Simulation summary

isolated system of one neutral vanadium atom and one neutral gallium atom, μ < 0 if Ga is δ−, lowest-energy electronic solution found by scalar-relativistic r2SCAN → μ at 1.2 Å separation -5.06 D, μ at 1.3 Å separation -4.84 D, μ at 1.4 Å separation -2.82 D, μ at 1.5 Å separation -3.08 D, μ at 1.6 Å separation -0.48 D, μ at 1.8 Å separation -1.12 D
gas-phase reaction Al(OEt)3 → Al(OH)(OEt)2 + C2H4 by CCSD(T)//PBE0-D3(BJ) (remark: not checked against measurements) → H_TS − H_reactants at 298 K, single step 268.5 kJ/mol
amorphous Al2O3 on amorphous InGaZn4O7, O atom (bonded to 1 H at 0.98 Å, 1 Al at 1.92 Å and 1 Zn at 2.07 Å; bonded to the added H; 0.1 Å into the amorphous InGaZn4O7 from the interface) at C on O's site with added H (charge +4; spin moment 1 μB; 1.6 Å into the amorphous InGaZn4O7 from the interface) in a stack by HSE06 ΔSCF (remark: atoms' shifts narrowly missed their lab check; one small model of the interface; the mean of any spin-split line; includes a wider rearrangement of the stack; a lower structure may be missing) → O 1s core-level shift relative to the same atom in the defect-free structure 2.28 eV
Y:Hf0.5Zr0.5O2 in the antipolar Pbca phase, 6.25 cation% Y, with compensating V_O on 1.56% of O sites, coherent with the (111) plane of the polar phase at +3% biaxial strain, in its own most stable orientation, one SQS supercell (Hf15Zr15Y2O63) by HSE06 on r2SCAN+rVV10 geometries (remark: not checked against measurements) → relative energy with respect to the ferroelectric Pca2_1 film 3.4 meV per formula unit
the gas-phase dissociative electron attachment e⁻ + CrCp2 → CrCp⁻ + Cp by ωB97M-V//ωB97X-D3(BJ) (remark: not checked against measurements) → 0 K thermochemical threshold energy 3.02 eV
bare AlN(10-10), band of the Al-N stretch of N bonded to Al and two C (mixed with the motion of the slab's own bonds; one mode per cell) at the reacting site after the step SiMe3(NMe2) → SiMe3* + NMe2*, simulation cell of 0.9 nm² by rev-vdW-DF2 (remark: the product may have lower forms) → ω_harm 614 1/cm
tungsten (No. 229), substitutional P on the W site at the 1/2⟨111⟩ edge dislocation, b = 1/2⟨111⟩, ξ ∥ ⟨112⟩, (110) glide plane, defect repeated periodically every 7.7 Å along the line by r2SCAN on PBEsol geometries (remark: this method missed its lab check) → segregation energy to the dislocation, sign chosen so that positive means attraction 2.22 eV
bare Ru(0001), reaction [C4H10O3P]H* + Hf(NEtMe)4 → [C4H10O3P]Hf(NEtMe)3* + HNEtMe (Hf(NEtMe)4 = tetrakis(ethylmethylamido)hafnium) at a full inhibitor layer of butylphosphonic acid (bound by BuPO3H2 → PC4H10O3* + ½ H2; 5.7 per nm²), less one molecule per cell,, 1.57 nm² cell by rev-vdW-DF2//r2SCAN+rVV10 (remark: not checked against measurements; a chelated product may be lower; a product has no bond to the surface, and might desorb; the reference layer relaxed to a lower form; the separated products may be too high) → E(separated products) − E(separated reactants) -0.72 eV
amorphous Si3N4 film surface with NH2 and NH site densities of 4.3 and 4.3 nm⁻², respectively, reaction [C4H10O3Si]H* + MoO2Cl2 → [C4H10O3Si]MoO2Cl* + HCl at a full inhibitor layer of butyltrihydroxysilane (bound by Si(nBu)(OH)3 + NH2* → SiC4H11O3* + NH3; 3.4 per nm²), supercell area of 1.16 nm² by HSE06-D3(BJ)//r2SCAN+rVV10 (remark: not checked against measurements; its edge-sharing tetrahedra may be unusually reactive; one patch of a glass that a learned potential made; the separated products may be too high; the slab has a lower form) → E(separated products) − E(separated reactants) -0.05 eV
gas-phase reaction GeH3(NMe2) → GeH2 + HNMe2 by ωB97M(2)//PBE0-D3(BJ) (remark: not checked against measurements) → molar enthalpy of reaction, Δ_rH_m, at 298 K 154.7 kJ/mol
[Ni(C3H2O4)(H2O)4] in water, octahedral, triplet, ligand bound by 2 carboxyl O; ligand, in any protonation state: malonate by B3LYP-D4/C-PCM with 12 explicit outer waters → mean Ni–O_carboxyl distance 2.053 Å, mean nickel–oxygen distance for inner-sphere water ligands 2.109 Å, number of hydrogen bonds donated to outer-sphere water molecules 8, no. of H-bonds accepted from outer H₂O 7
gaseous BiF, name: bismuth monofluoride by ωB97M-V without VV10//ωB97X-D3(BJ) → total dipole moment 3.23 D